* defect chalcopyrite cadmium indium telluride (I4̄, tetragonal): r²SCAN+rVV10 Cd phonon band center 94 cm-1, In phonon band center 116 cm-1, Te phonon band center 102 cm-1
* Ag₂HgSnTe₂S₂ (C2, monoclinic): r²SCAN+rVV10 Ag phonon band center 71 cm-1, Hg phonon band center 56 cm-1, Sn phonon band center 133 cm-1, Te phonon band center 107 cm-1, S phonon band center 235 cm-1
* Cr₅Si₃ (I4/mcm, tetragonal): r2SCAN meta-GGA Cr phonon band center 236 cm-1, Si phonon band center 343 cm-1
* BaAu2P4 (Fddd): r2SCAN meta-GGA Ba phonon band center 64 cm-1, Au phonon band center 84 cm-1, P phonon band center 296 cm-1
* SrCoIrO₆ (P312, trigonal): r²SCAN+U Sr phonon band center 120 cm-1, Co phonon band center 324 cm-1, Ir phonon band center 187 cm-1, O phonon band center 445 cm-1
* CaMg2Ga2N4 (Cm): r2SCAN meta-GGA Ca phonon band center 186 cm-1, Mg phonon band center 344 cm-1, Ga phonon band center 231 cm-1, N phonon band center 498 cm-1
* CuSe₆F₂ (P1̄, triclinic): r²SCAN+rVV10 ⟨ω_ph⟩ 164 cm-1, Debye temperature from the mean phonon frequency 315 K, maximum phonon gap 171 cm-1, vibrational zero-point energy 30.5 meV/atom, specific heat capacity at constant volume c_V (T = 298 K) 0.363 J/(g K)
* silver aluminum diselenide (P3m1, trigonal): r2SCAN meta-GGA Ag phonon band center 58 cm-1, Al phonon band center 253 cm-1, Se phonon band center 149 cm-1
* CuInAl4Se8 (C2): r2SCAN meta-GGA Cu phonon band center 109 cm-1, In phonon band center 124 cm-1, Al phonon band center 309 cm-1, Se phonon band center 149 cm-1
* trinickel tellurate (R3, rhombohedral): r²SCAN+U Ni phonon band center 225 cm-1, Te phonon band center 257 cm-1, O phonon band center 471 cm-1
* dicalcium ruthenate (Pbca, orthorhombic): r2SCAN meta-GGA Ca phonon band center 223 cm-1, Ru phonon band center 244 cm-1, O phonon band center 409 cm-1
* CaCTeO5 (Pbca): r2SCAN meta-GGA Ca phonon band center 203 cm-1, C phonon band center 1000 cm-1, Te phonon band center 180 cm-1, O phonon band center 473 cm-1
* Fe2TeO6 (P42/mnm): r²SCAN+U Fe phonon band center 247 cm-1, Te phonon band center 254 cm-1, O phonon band center 463 cm-1
* AgAsF6 (R-3): r2SCAN meta-GGA Ag phonon band center 70 cm-1, As phonon band center 345 cm-1, F phonon band center 341 cm-1
* La₄Ge₃ (I4̄3d, cubic): r2SCAN meta-GGA ⟨ω_ph⟩ 106 cm-1, Debye temperature from the mean phonon frequency 204 K, maximum phonon gap 8 cm-1, vibrational zero-point energy 19.8 meV/atom, specific heat capacity at constant volume c_V (T = 298 K) 0.220 J/(g K)
* Ba3OS2 (P-3m1): r²SCAN+rVV10 Ba phonon band center 89 cm-1, O phonon band center 184 cm-1, S phonon band center 190 cm-1
* half-Heusler ZrRhSb: r2SCAN meta-GGA Zr phonon band center 180 cm-1, Rh phonon band center 165 cm-1, Sb phonon band center 150 cm-1
* BaZnTiSe₄ (P4/nbm, tetragonal): r²SCAN+rVV10 Ba phonon band center 79 cm-1, Zn phonon band center 144 cm-1, Ti phonon band center 282 cm-1, Se phonon band center 136 cm-1
* cinnabar-type mercuric selenide (P3₂21, trigonal): r²SCAN+rVV10 Hg phonon band center 67 cm-1, Se phonon band center 140 cm-1
* K₃Fe₂Se₄ (Pnma, orthorhombic): r²SCAN+rVV10 K phonon band center 113 cm-1, Fe phonon band center 190 cm-1, Se phonon band center 126 cm-1
* CrOSe (C2/m, monoclinic): r2SCAN meta-GGA Cr phonon band center 260 cm-1, O phonon band center 427 cm-1, Se phonon band center 162 cm-1
* chromium monophosphide (Pnma, orthorhombic): r2SCAN meta-GGA Cr phonon band center 238 cm-1, P phonon band center 301 cm-1
* TaOI2 (C2/m): r²SCAN+rVV10 Ta phonon band center 150 cm-1, O phonon band center 398 cm-1, I phonon band center 105 cm-1
* Zr₃Fe₂Si₃ (Cmcm, orthorhombic): r2SCAN meta-GGA Zr phonon band center 167 cm-1, Fe phonon band center 213 cm-1, Si phonon band center 323 cm-1